GGA-PBEsol gives MoSi (space group Pm-3m) a N(E) within ~0.2 eV of E_F of 1.121 states/eV per atom and an average electron speed at the Fermi level of 4.646 10⁵ m/s.
MS-PBEl predicts that C5Nb2Si2Ta (space group P3m1, No. 156) has a N(E) within ~0.2 eV of E_F of 0.306 states/eV per atom.
In experiments on unstrained MnAlGe (Cu2Sb type, P4/nmm), the ordered moment is 1.7 μB (for Mn, M(I) site). WC gives Cu2Sb-type MnAlGe (space group P4/nmm) (-2% uniaxial strain along [001]) a N(E) within ~0.2 eV of E_F of 0.536 states/eV per atom, a spin polarisation of the electronic states near the Fermi level of -21.29 % and a largest local magnetic moment (spin contribution) of 1.946 Bohr magnetons.
rSCAN gives CdMn4Nb (space group F-43m, No. 216) (using the NbMn4In cell parameters) a N(E) within ~0.2 eV of E_F of 0.460 states/eV per atom, a spin polarisation of the electronic states near the Fermi level of 18.33 % and a largest local magnetic moment (spin contribution) of 3.732 Bohr magnetons.
vdW-DF-cx predicts that MnPt8 (space group I4/mmm) (+2.25% shear strain between [100] and [001]) has a N(E) within ~0.2 eV of E_F of 1.234 states/eV per atom, a spin polarisation of the electronic states near the Fermi level of 26.03 % and a largest local magnetic moment (spin contribution) of 3.745 Bohr magnetons.
WC gives CuW (space group Pmmn, No. 59) a N(E) within ~0.2 eV of E_F of 0.449 states/eV per atom and an average electron speed at the Fermi level of 5.089 10⁵ m/s.
r²SCAN gives Ca2Pd3 (space group Immm, No. 71) a N(E) within ~0.2 eV of E_F of 0.326 states/eV per atom, a ħω_p (directional average) of 3.680 eV and a direction-averaged resistivity scaling figure of merit (ρ_0λ) of 23.57 10⁻¹⁶ Ω m².
rVV10 gives HfSTe (space group P-6m2, No. 187) a N(E) within ~0.2 eV of E_F of 0.463 states/eV per atom.
GGA-PBEsol predicts that GaNb4Si (space group I422, No. 97) (using the Zr4GaSi cell parameters) has a N(E) within ~0.2 eV of E_F of 0.791 states/eV per atom.
r²SCAN gives In4NP3 (space group R3m) (remark: doubtful: the average over energy may be far from the value at the Fermi level itself, and can even change the other way) a N(E) within ~0.2 eV of E_F of 0.045 states/eV per atom.
vdW-DF2 gives HgNi (space group Pm-3m, No. 221) (ε_biax = -2.25% in the (001) plane) a N(E) within ~0.2 eV of E_F of 0.707 states/eV per atom, an average electron speed at the Fermi level of 4.786 10⁵ m/s, a strain-induced change in total energy of 0.999 meV atom⁻¹ and an average in-plane stress (tensile positive) of -0.212 GPa.
HSE gives CIn2Ti6 (space group P4/mmm, No. 123) a N(E) within ~0.2 eV of E_F of 0.681 states/eV per atom.